First-principles data

Within PBE0-D3(BJ) on r2SCAN+rVV10 geometries, the reaction Al-O + H2S → Al-SH + H-O of one molecule with one Al-O bond in glassy Al2O3 (single typical site: bond length 1.75 Å, Al under attack with 4 O neighbors, departing O with 3 Al neighbors and angles to the bond of 123° and 132°) (remark: barely checked against measurements; a learned potential made the glass; other bonds change too; probably about 0.2 eV too low, to judge by coupled cluster on molecules; the search is unsure in glasses with a metal; includes the molecule's move from another atom, where it may react more easily; the attacked bond doesn't fully break) is found to have an energy barrier relative to the most stable pre-reaction complex at the bond of 1.76 eV.
the gas-phase dissociative electron attachment e⁻ + RhCp(C2Me2)(CO) → RhCp(CO)⁻ + MeC≡CMe (C2Me2: 2-butyne) was studied in B2GP-PLYP-D3(BJ)//ωB97X-D3(BJ) (remark: not checked against measurements), where its reaction threshold energy from thermochemistry at 0 K equals 0.43 eV.
the second transition state in the aqueous cleavage of the Si-Si bond of Si(SiH3)F2-SiH3 (a cluster model of silicon) by water (helped by HF) (3 further explicit waters, etchant at 1 mol/L, associative path; at this point: Si-Si breaks) was studied in ωB97M-V/SMD//B3LYP-D4, where its Si-Si Wiberg bond order (bond to the leaving group) equals 0.15, its charge of the central Si in Knizia's intrinsic atomic orbital scheme equals 1.57 e and its IAO charge on the leaving Si equals -0.26 e.
The reaction PH3(g) → PH2* + H* (dissociative adsorption; PH2 goes to the Si atom and H to the Sb atom) at the two atoms of one dimer (bare Si and bare Sb) on 2×1 reconstruction of the clean Si(001) surface (in-plane supercell area 2.36 nm²) was studied in r2SCAN+rVV10 (remark: this method missed its lab check on barriers; the adsorbed state is at another site), where its transition-state energy relative to the adsorbed state equals 1.45 eV.
One H2O molecule in glassy HfSiO4 was studied in transition-state theory on PBE0-D3(BJ) on r2SCAN+rVV10 geometries (remark: not checked against measurements; a learned potential made the glass; may hold only below about 10^-9 Pa; for the intact gas, which may also react with the glass; uncertain by an order of magnitude or more; a real film may be far more permeable; in some cells a lower path may be missing, or the barrier is only a lower bound for its path, or the gas only turns or shifts at the saddle, or one of the path's saddles is unconfirmed, so the barrier may be too low), where its 5-cell median of log₁₀ permeability at 25 °C in the dilute limit, with permeability in mol·m/(m²·s·Pa) equals -23.6.
The initial uptake of tris(dimethylamino)silane after the inhibitor (dimethylamino)trimethylsilane (100 Pa; a layer with a one-molecule gap in each cell wherever it stays) on clean (111) surface of copper in comparison with amorphous SiO2 bearing 4.1 OH per square nanometer (precursor partial pressure 10 Pa) was studied in transition-state theory on rev-vdW-DF2//r2SCAN+rVV10 (no better than guessing on published processes) (remark: this method missed its lab check on sticking probabilities; first steps on ideal surfaces, not a film's selectivity; one patch of a glass that a learned potential made; the slab has a lower form; this approach missed its lab check on selectivity; uptake on Cu(111) may be too high; uptake on SiO2 is rough), where its orders of magnitude by which uptake on Cu(111) is faster than on SiO2 at 150 °C equals 11.8 and its orders of magnitude by which uptake on Cu(111) is faster than on SiO2 at 250 °C equals 9.9.
Within LAK on r2SCAN geometries, an O atom (bonded to 1 In and 2 Ga; 3.11 Å from the defect) at interstitial H (charge +1; as a hydroxyl; nearest metals Ga at 2.6 Å, In at 2.6 Å, Ga at 2.7 Å, In at 2.8 Å and In at 3.0 Å) in amorphous In-Ga-Zn-O (In:Ga:Zn = 2:3:1) (remark: such values missed their lab check; a learned potential made the glass) is found to have an electric quadrupole coupling constant C_Q of the O-17 nucleus of 4.61 MHz.
Within B2GP-PLYP-D3(BJ)//ωB97X-D3(BJ), the gas-phase DI channel e⁻ + CF2=CH → 2e⁻ + CF2C + H⁺ (parent molecule: 2,2-difluorovinyl radical) (remark: not checked against measurements) is found to have a reaction threshold energy from thermochemistry at 0 K of 17.97 eV.